Computed values

crystal & system & method & remark & result \\
\hline
bare Mo(110) & reaction [C6H13S]* + MoCl5 → Cl* + [C6H13S]MoCl4* at a full inhibitor layer of hexanethiol (bound by HexSH → C6H13S* + ½ H2; 5.9 per nm²), less one molecule per cell,, 1.54 nm² cell & r2SCAN+rVV10 & the reference layer relaxed to a lower form & q$_{B}$(reacting S, TS) from Bader charge analysis -0.62 e; q$_{B}$(reacting Cl, TS) from Bader charge analysis -0.63 e \\
clean TiN(100) & tris(acetylacetonato)rhodium adsorbed, simulation cell cross-section 1.78 nm² & r2SCAN+rVV10 & crowded by its periodic images; the adsorbed molecule has a nearly broken bond & change in the surface-normal dipole moment per cell on adsorption, positive if its positive end is on the vacuum side 0.10 e Å; work function change upon adsorption -0.13 eV; ΔZPE for adsorption -0.16 eV; harmonic ΔS of adsorption at 250 °C and 1 bar -221 J/(mol K) \\
a-Al$_{2}$O$_{3}$ with an OH site density of 7.2 sites/nm² & reaction C4H7O2* + H2 → nPrCOOH + H* at a full inhibitor layer of butanoic acid (bound by nPrCOOH + OH* → C4H7O2* + H2O; 4.5 per nm²), 1.11 nm² periodic slab, gas held at 10 Pa & transition-state theory on optB88-vdW//r2SCAN+rVV10 & r2SCAN+rVV10 missed its lab check on layers' densities and losses; a higher saddle may lie on the way; one patch of a glass that a learned potential made; the reference surface relaxed to a lower form; the slab has a lower form & k$_{B}$ T² d ln k/dT for the reaction from the adsorbed state at 250 °C 2.05 eV; log10 k$_{fwd}$ (k$_{fwd}$ in s⁻¹, adsorbed reactant) at 250 °C -8.3; log10 of the rate constant of the reverse reaction in s⁻¹ at 250 °C 6.9; log10 of the reaction probability per impingement at T = 250 °C -21.8 \\
a-SiO$_{2}$ with an OH site density of 4.1 sites/nm² & reaction AlH3(NMe3) → AlH3* + NMe3 (AlH3(NMe3) = trihydrido(trimethylamine)aluminium), simulation cell cross-section 1.45 nm² & rev-vdW-DF2//r2SCAN+rVV10 & r2SCAN+rVV10 missed its lab check on barriers; one patch of a glass that a learned potential made; the saddle may be that of another motion; the slab has a lower form & energy barrier with respect to the adsorbed state 0.90 eV; E$_{TS}$ relative to the separated reactants -0.24 eV \\